Computed values

crystal & symmetry & functional & volume per atom [Å^3/atom] \\
\hline
Hf$_{6}$ZnGa & P4/mmm & DFT (r2SCAN) & 20 \\
CsCuPaTe$_{3}$ & Cmcm & r²SCAN+rVV10 & 35 \\
Na4MnN3 & C2/c & DFT (r2SCAN) & 15 \\
MgNi$_{5}$Al$_{6}$ & Cmmm & DFT (r2SCAN) & 13 \\